Calculated properties

We ran r2SCAN+rVV10 on the reaction N-GaMe2* + N2H4 → N-GaMe(NHNH2)* + CH4 (co-reactant's ligand exchange; following N-H* + GaMe3 → N-GaMe2* + CH4; the grafted Ga is bonded to one N and one NH2 of the surface) on (10-10) face of GaN with all outermost Ga singly NH2-terminated and all outermost N singly H-terminated (cell area 0.99 nm²) and found that its d(Ga–N) of the new bond in the product is 1.91 angstrom and its d(H–N) of the new bond in the product is 1.03 angstrom.